DFT results

Crystal & Symmetry & Method & Result & observed \\
\hline
orthorhombic barium orthosilicate & - & DFT (r2SCAN) & density ρ 5.44 g/cm^3; energy relative to competing phases -76 meV per atom; atomisation energy per atom 6.14 eV/atom & density = 5.4 g/cm³ \\
tetragonal Mo$_{3}$Ta & P4/mmm, tetragonal & DFT (r2SCAN) & density ρ 12.06 g/cm^3; energy relative to competing phases 6 meV per atom; atomisation energy per atom 6.35 eV/atom; DOS at the Fermi level 0.46 per eV per atom & - \\
trigonal Mo$_{2}$Ti & P$\bar{3}$m1, trigonal & revTPSS & density ρ 8.58 g/cm^3; DOS at the Fermi level 1.10 per eV per atom & - \\
FeNi2B3 & Cmcm & DFT (r2SCAN) & density ρ 7.19 g/cm^3; energy relative to competing phases 4 meV per atom; atomisation energy per atom 5.68 eV/atom; DOS at the Fermi level 0.30 per eV per atom & - \\
tetragonal KO$_{12}$Sr$_{3}$Ta$_{4}$ & P4/mmm, tetragonal & DFT (r2SCAN) & density ρ 7.78 g/cm^3; energy relative to competing phases 29 meV per atom; atomisation energy per atom 6.72 eV/atom; DOS at the Fermi level 0.20 per eV per atom & - \\
orthorhombic Ag$_{2}$Ba$_{3}$Dy$_{2}$O$_{5}$Te$_{2}$ & Cmc2$_{1}$, orthorhombic & r2SCAN+rVV10 & density ρ 7.29 g/cm^3; energy relative to competing phases 24 meV per atom & - \\
orthorhombic CuNi$_{4}$SbSc$_{2}$Sn$_{4}$Ti$_{3}$ & Imm2, orthorhombic & DFT (r2SCAN) & density ρ 6.94 g/cm^3; energy relative to competing phases 38 meV per atom; atomisation energy per atom 4.64 eV/atom & - \\
orthorhombic HPtY & Cmcm, orthorhombic & DFT (r2SCAN) & density ρ 10.44 g/cm^3; energy relative to competing phases 94 meV per atom; atomisation energy per atom 4.97 eV/atom; DOS at the Fermi level 0.16 per eV per atom & - \\
orthorhombic CdMg$_{2}$Sb$_{6}$Sr$_{3}$Zn$_{3}$ & Pnma, orthorhombic & DFT (r2SCAN) & density ρ 5.23 g/cm^3; energy relative to competing phases 77 meV per atom; atomisation energy per atom 2.62 eV/atom & - \\
spinel cadmium thioaluminate & Fd$\bar{3}$m, cubic & DFT (r2SCAN) & density ρ 3.58 g/cm^3; atomisation energy per atom 4.01 eV/atom & density = 3.65 g/cm³ (spinel, phase made at high pressure) \\
ilmenite-type silver antimonate & - & DFT (r2SCAN) & density ρ 6.66 g/cm^3; energy relative to competing phases 16 meV per atom; atomisation energy per atom 3.89 eV/atom & - \\
tetragonal B$_{6}$INO$_{12}$SiV$_{3}$ & I$\bar{4}$c2, tetragonal & r2SCAN+U & density ρ 4.01 g/cm^3; energy relative to competing phases 43 meV per atom & - \\
trigonal KTe$_{6}$Ti$_{3}$ & P$\bar{3}$1m, trigonal & r2SCAN+rVV10 & density ρ 4.71 g/cm^3; energy relative to competing phases -1 meV per atom; atomisation energy per atom 3.97 eV/atom; DOS at the Fermi level 0.50 per eV per atom & - \\
monoclinic BiO$_{2}$Tl & P2/c, monoclinic & DFT (r2SCAN) & density ρ 8.62 g/cm^3; energy relative to competing phases 17 meV per atom; atomisation energy per atom 3.57 eV/atom & - \\
tetragonal ordered K$_{0.25}$Na$_{0.75}$N$_{3}$ & P422, tetragonal & DFT (r2SCAN) & density ρ 2.13 g/cm^3; energy relative to competing phases 27 meV per atom; atomisation energy per atom 3.96 eV/atom & - \\
Na3MgN & P4/nmm & DFT (r2SCAN) & density ρ 1.59 g/cm^3; energy relative to competing phases 133 meV per atom; atomisation energy per atom 2.13 eV/atom; DOS at the Fermi level 0.21 per eV per atom & - \\
orthorhombic Al$_{2}$Se$_{2}$Te & Cmc2$_{1}$, orthorhombic & optB88-vdW & density ρ 4.36 g/cm^3; energy relative to competing phases 62 meV per atom & - \\
wurtzite magnesium selenide & - & r2SCAN+rVV10 & density ρ 3.29 g/cm^3; energy relative to competing phases 19 meV per atom; atomisation energy per atom 3.71 eV/atom & MgSe (phase not stated): density = 4.21 g/cm³, cohesive energy = 662 kJ/mol (heats of formation) \\
monoclinic InO$_{9}$V$_{3}$ & P2$_{1}$/m, monoclinic & r2SCAN+U & density ρ 4.19 g/cm^3; energy relative to competing phases 42 meV per atom & - \\
trigonal AcNbO$_{6}$Zr & P$\bar{3}$1c, trigonal & DFT (r2SCAN) & density ρ 6.21 g/cm^3; energy relative to competing phases 52 meV per atom; atomisation energy per atom 7.11 eV/atom & - \\
orthorhombic K$_{5}$O$_{2}$Sr$_{2}$ & Cmcm, orthorhombic & DFT (r2SCAN) & density ρ 1.48 g/cm^3; atomisation energy per atom 2.77 eV/atom & - \\
monoclinic Nb$_{2}$Te$_{6}$Ti & C2/m, monoclinic & vdW-DF-cx & density ρ 7.21 g/cm^3; energy relative to competing phases 25 meV per atom; DOS at the Fermi level 0.65 per eV per atom & - \\
Ag2HgSnSe4 & I-42m & r2SCAN+rVV10 & density ρ 6.37 g/cm^3; energy relative to competing phases 15 meV per atom; atomisation energy per atom 2.91 eV/atom; DOS at the Fermi level 0.00 per eV per atom & Ag2HgSnSe4 (orthorhombic, Pmn21): density = 6.523 g/cm³ (calculated from X-ray cell) \\
triclinic ordered Ge$_{1.5}$Si$_{0.5}$Te$_{3}$ & P1, triclinic & r2SCAN+rVV10 & density ρ 4.96 g/cm^3; energy relative to competing phases 2 meV per atom; atomisation energy per atom 3.27 eV/atom & - \\